- Mg+Nb co-substituted rocksalt GaN (cation-site fractions: 25% Mg, 12.5% Nb), fully relaxed, single Ga30Mg12Nb6N48 SQS: r2SCAN+rVV10 average Bader charge of Ga 1.72 e, average Bader charge of Nb 2.47 e, average Bader charge of Mg 1.72 e, average Bader charge of N -1.81 e
- wurtzite GaN with Sc on 33.3% of the cation sites, (0001) film at -1% biaxial strain, one quasi-random Ga32Sc16N48 cell: r2SCAN+rVV10 average Bader charge of Ga 1.65 e, average Bader charge of Sc 1.89 e, average Bader charge of N -1.73 e
- wurtzite GaN with Zn on 16.7% of the cation sites and Ti on 16.7% of the cation sites, (0001) film at +2% biaxial strain, one quasi-random Ga32Zn8Ti8N48 cell: r2SCAN+rVV10 average Bader charge of Ga 1.66 e, average Bader charge of Zn 1.12 e, average Bader charge of Ti 2.04 e, average Bader charge of N -1.63 e
- layered hexagonal (held flat) GaN with Ca on 25% of the cation sites and Hf on 25% of the cation sites, stress-free, one quasi-random Ga24Ca12Hf12N48 cell: r2SCAN+rVV10 average Bader charge of Ga 1.62 e, average Bader charge of Ca 1.43 e, average Bader charge of Hf 2.34 e, average Bader charge of N -1.75 e
- wurtzite GaN doped with Zr (12.5% of cation sites), charge-compensated by cation vacancies (4.17% of cation sites), fully relaxed, single Ga40Zr6N48 SQS: r2SCAN+rVV10 average Bader charge of Ga 1.66 e, average Bader charge of Zr 2.32 e, average Bader charge of N -1.67 e
- wurtzite GaN with La on 8.33% of the cation sites, (0001) film at +2% biaxial strain, one quasi-random Ga44La4N48 cell: r2SCAN+rVV10 average Bader charge of Ga 1.64 e, average Bader charge of La 1.87 e, average Bader charge of N -1.66 e